Q: What does GGA-PBEsol give for FePt3Ni8 in P2/m?
A: The shortest distance from Pt to its first shell of neighbours is 2.540 Å and the longest distance from Pt to its first shell of neighbours is 2.556 Å.

Q: What does GGA-PBEsol give for monoclinic CrPtPdNi in P2/m?
A: The shortest distance from Pt to its first shell of neighbours is 2.630 Å and the longest distance from Pt to its first shell of neighbours is 2.690 Å.

Q: What does r2SCAN+D3(BJ) give for TiPtTe4 in P2/m?
A: The shortest distance from Pt to its first shell of neighbours is 2.694 Å and the longest distance from Pt to its first shell of neighbours is 2.742 Å.

Task: estimate the r²SCAN result for monoclinic Pd2Pt7AuAg in Cm.
Answer: shortest distance from Pt to its first shell of neighbours 2.742 Å and longest distance from Pt to its first shell of neighbours 2.957 Å

Task: estimate the r²SCAN result for LaPtAu2 in C2/c.
Answer: shortest distance from Pt to its first shell of neighbours 2.744 Å and longest distance from Pt to its first shell of neighbours 3.120 Å

Q: What does GGA-PBEsol give for monoclinic Mn2FePtNi8 in Cm?
A: The shortest distance from Pt to its first shell of neighbours is 2.508 Å and the longest distance from Pt to its first shell of neighbours is 2.569 Å.

Task: estimate the r²SCAN result for PdPt5 in C2/m.
Answer: shortest distance from Pt to its first shell of neighbours 2.764 Å and longest distance from Pt to its first shell of neighbours 2.812 Å

Task: estimate the r²SCAN result for monoclinic Pt7In3 in C2/m.
Answer: shortest distance from Pt to its first shell of neighbours 2.760 Å and longest distance from Pt to its first shell of neighbours 2.946 Å